First-principles data

At the r2SCAN meta-GGA level, monoclinic Ti$_8$Ge$_4$AlSnPb$_2$ [C2/m] (remark: doubtful: the cell and its end members may not have kept one structure) shows a mixing energy relative to Ti$_4$Ge$_2$SnPb and Ti$_4$Ge$_2$AlPb in the P2/m structure of -0.098 meV/atom.